rev-vdW-DF2 gives the reaction NiCp(NO)* → Ni(NO)* + (Cp)* on Al/Ni-terminated NiAl(110) precovered with 10.7 H per nm² (A = 0.94 nm²) (remark: the barrier may be too high, as the path starts above the reactants' lowest state; the saddle has no imaginary mode on a rigid slab; the layer rearranges into a higher form than its reference, and a lower one may exist) a Ni-C bond length in the transition state (breaking bond) of 2.77 angstrom, a Bader charge on the adsorbate in the transition state (net) of -1.73 e and a ΔZPE‡ (forward) of -0.07 eV.
rev-vdW-DF2 predicts that the reaction Ni(EtCp)* → Ni* + (EtCp)* on Al-terminated Ni2Al3(10-11) (remark: the surface itself rearranges; DFT didn't follow the whole path) has a Ni-C bond length in the transition state (breaking bond) of 2.72 angstrom, a ν_imag of the transition state (magnitude, slab frozen) of 74 cm^-1, a Bader charge on the adsorbate in the transition state (net) of -3.13 e and a ΔZPE‡ (forward) of -0.10 eV.